DFT results

Formula, Symmetry, Case, Method, Remark, Surface energy [J/m2]
Pb₅S₃Se₂, "I4/mmm, #139", "(110)-oriented surface, 6.0 Å thick film", MACE-MPA-0 (machine-learned potential), -, 0.10
α-molybdenum diboride, -, "(112̄0)-oriented surface, 6.0 Å thick film", PBEsol, -, 2.48
MnAgSe₂, "P3̄m1, #164", "(101̄0)-oriented surface, 6.5 Å thick film", r2SCAN+rVV10, -, 0.55
Bf-titanium monoboride, -, "(100)-oriented surface, 9.8 Å thick film", LDA, doubtful: it includes the strain energy of another functional's geometry, 3.53